{"formula": "Cu at the (11-22)[1-100] symmetric tilt grain boundary in hcp Ru", "case": "substituting on the most open Ru site, one solute atom per 0.95 nm²", "xc": "DFT (r2SCAN)", "remark": "this method missed its lab check", "E_seg vs. substitutional solute in bulk Ru (E_seg < 0: segregation favored) [eV]": -0.25}